Computed values

Task: estimate the r2SCAN on r2SCAN+rVV10 geometries result for a free-standing (-111) film of 8 cation layers cut from monoclinic (P21/c) ZrO2 (with 4 H2O taken up on each face per 44 Å² cell) (remark: the same calculation in r2SCAN+rVV10 missed its lab check).
Answer: surface energy (mean of both faces, relative to the crystal and free H2O at 0 K) -0.42 J/m² and energy change from the bare film (per H2O taken up, negative if favorable) -1.080 eV

Task: estimate the r2SCAN+rVV10 result for a freestanding (001)-oriented HfO2 thin film 8 cation layers thick, cut from the ferroelectric orthorhombic Pca2_1 phase ([001] polar axis, 1×2 in-plane supercell, 1 extra O²⁻ on the positive surface and 1 missing from the negative surface per 52 Å²) (remark: not checked against measurements).
Answer: surface energy (mean of both faces) 2.35 J/m², energy relative to the bulk monoclinic (P21/c) phase 526.2 meV per cation, energy of the crystal that it was cut from relative to the bulk monoclinic (P21/c) phase 44.8 meV per cation and vacuum level at the polarization's positive face minus that at its negative face -0.02 eV

Task: estimate the PBEsol on r2SCAN+rVV10 geometries result for an unsupported monoclinic θ-Al2O3(001) film (C2/m, 6 cation layers) (hkl relative to a 11.8 Å × 2.9 Å × 5.6 Å cell, unpassivated) (remark: not checked against measurements; it may have no barrier to the lower form; only metastable).
Answer: surface energy (mean of both faces) 2.35 J/m², energy relative to the bulk α (corundum, R-3c) phase 512.9 meV per cation and magnitude of the difference between its faces' vacuum levels 0.00 eV

Task: estimate the HSE06 on r2SCAN+rVV10 geometries result for a freestanding Hf0.5Zr0.5O2 membrane with (100) faces and 6 cation layers, derived from the antipolar orthorhombic Pbca polymorph (indices based on a 10.0 × 5.2 × 5.1 Å unit cell, alternating Hf/Zr layers, 2 NH substituted for O per 27 Å² on each side) (remark: not checked against measurements).
Answer: surface energy (mean of both faces, relative to the crystal and free NH3 and H2O at 0 K) 2.84 J/m², energy relative to the bulk monoclinic (P21/c) phase and free NH3 and H2O at 0 K 838.2 meV per cation, energy of the crystal that it was cut from relative to the bulk monoclinic (P21/c) phase 55.4 meV per cation and energy change from the bare film (per O replaced by NH, taking up NH3 and giving off H2O, negative if favorable) 0.823 eV

Q: What does PBEsol on r2SCAN+rVV10 geometries give for a free-standing TiO2(101) thin film (rutile, P42/mnm, 6 cation layers) (2×1 cell, with 2 × (O replaced by 2 F) on each face per 50 Å² cell) (remark: not checked against measurements)?
A: The surface energy (mean of both faces, relative to the crystal and free HF and H2O at 0 K) is -0.05 J/m², the energy change from the bare film (per O replaced by 2 F, taking up HF and giving off H2O, negative if favorable) is -1.844 eV and the magnitude of the difference between its faces' vacuum levels is 0.00 eV.

Q: What does r2SCAN on r2SCAN+rVV10 geometries give for a free-standing β-Ga2O3 (010) slab (C2/m phase) with 10 cation layers (indexed with a = 12.2 Å, b = 3.0 Å, c = 5.8 Å, 2 × (O → 2 F) per 69 Å² surface cell on each side) (remark: not checked against measurements)?
A: The surface energy (mean of both faces, relative to the crystal and free HF and H2O at 0 K) is 0.64 J/m², the energy relative to the bulk β (C2/m) phase and free HF and H2O at 0 K is 138.3 meV per cation, the energy change from the bare film (per O replaced by 2 F, taking up HF and giving off H2O, negative if favorable) is -1.913 eV and the magnitude of the difference between its faces' vacuum levels is 0.51 eV.